Simulation summary

We ran r2SCAN+rVV10 on CaHg₂Br₆ [C2/c] and found that its principal component of the electric field gradient at the calcium site is 0.47 ×10²¹ V/m², its (Vxx − Vyy)/Vzz at the Ca site is 0.71, its Ca NQCC (absolute value) is 0.462 MHz and its maximum calcium nuclear quadrupole resonance (NQR) frequency is 0.094 MHz. When Tl2BaSnSe4 [I-42m] is calculated with r2SCAN+rVV10, the me* (DOS) is 1.1 m_0, the effective density of states in the conduction band at room temperature is 2.9e+19 cm⁻³, the energy separation between the two lowest conduction bands is 0.64 eV, the hole eff. mass is 0.40 m_0, the density of states effective mass of holes is 0.42 m_0 and the effective density of states in the valence band at room temperature is 6.9e+18 cm⁻³. When Y₂RuGe [Amm2] is calculated with DFT-r2SCAN, the bulk elastic modulus is 90 GPa. We ran r2SCAN+rVV10 shifted to the HSE06 gap on Li2SrNpBr8 [P-1] and found that its n(589 nm) at 53° from the b axis is 1.83, its refractive index (589 nm, 31° from c) is 1.87 and its refractive index for 589 nm light polarised at an angle of 33° to the a-axis is 1.90. When Sc3IrIn3Sn2 [P-62m] is calculated with DFT-r2SCAN, the bare intraband plasma frequency ħω_p is 2.74 eV, the energy of the lowest plasmon mode is 13.64 eV, the solar absorptance αs (opaque) is 50 %, the luminous transmittance T_lum for a 10 nm thin film is 22 %, the spectral width of the indefinite-permittivity range is 0.00 eV and the average interband contribution to Im(ε) in the 800–2500 nm range is 15. We ran DFT-r2SCAN on Mg₅PdGa₄ [P4/mmm] and found that its orbital-resolved DOS at EF for Pd 4d (eV⁻¹ per Pd atom) is 0.16, its orbital-resolved DOS at EF for Ga 4s (eV⁻¹ per Ga atom) is 0.11 and its orbital-resolved DOS at EF for Ga 4p (eV⁻¹ per Ga atom) is 0.44. When Y₃CuAl₂ [P4/mmm] is calculated with DFT-r2SCAN, the minimum yttrium–copper bond distance d_min is 3.00 Å and the minimum yttrium–aluminum bond distance d_min is 3.13 Å. When W₃Mn₃B₄ [Amm2] is calculated with DFT-r2SCAN, the net magnetization is 0.00 μ_B/atom. We ran r2SCAN+rVV10 on Sr4TeSe3 [P2/c] and found that its minimum strontium–selenium bond distance d_min is 3.08 Å and its minimum strontium–tellurium bond distance d_min is 3.24 Å. When Cu₈Fe₂O₅(PO₄)₄ [C2/m] is calculated with r2SCAN+U, the average volume of copper atoms by Bader partitioning is 10.6 Å³, the average volume of iron atoms by Bader partitioning is 7.6 Å³, the average volume of phosphorus atoms by Bader partitioning is 2.8 Å³ and the average volume of oxygen atoms by Bader partitioning is 13.9 Å³. We ran DFT-r2SCAN on Y₆ScIn₅ [Immm] and found that its single-crystal elastic constant C11 is 114 GPa, its single-crystal elastic constant C12 is 55.1 GPa, its single-crystal elastic constant C13 is 16.4 GPa, its single-crystal elastic constant C22 is 70.6 GPa, its single-crystal elastic constant C23 is 50.8 GPa and its single-crystal elastic constant C33 is 107 GPa. When AuTeCl₇ [P1̄] is calculated with r2SCAN+rVV10, the energy spacing of the two uppermost valence bands is 0.24 eV.